First-principles data

Task: estimate the r2SCAN result for Ge-doped wurtzite Zn0.67Mg0.33O with Ge on 2.08% of cation sites and charge-compensating vacancies on 2.08% of cation sites (stress-free, one quasi-random Zn30Mg16GeO48 cell, single domain) (remark: not checked against measurements).
Answer: e33 1.32 C/m2, e31 -0.57 C/m2, e15 -0.43 C/m2 and effective piezoelectric stress coefficient e31,f of a clamped film -1.31 C/m2